Computed values

At the r²SCAN+rVV10 level, Br6MgNaSc in C2 shows an enthalpy of formation of -1.83 eV per atom.

At the r²SCAN+rVV10 level, INi2Y2 in P-6m2 shows an enthalpy of formation of -0.72 eV per atom.

According to DFT (r2SCAN), B2CIr2Pa in I4/mmm has an enthalpy of formation of -0.66 eV per atom.

According to DFT (r2SCAN), Ni5V in C2/m has an enthalpy of formation of -0.10 eV per atom.